DFT results

crystal; case; functional; result
α-TeO2; (1 0 0) facet, 12.1 Å thick; HSE03; CBM depth below vacuum 2.45 eV
Mo2Se3Te; sheet; DFT-LDA; "computed largest energy gap near the Fermi level 1.328 eV; computed energy of the lowest unoccupied state relative to the highest occupied state 1.328 eV"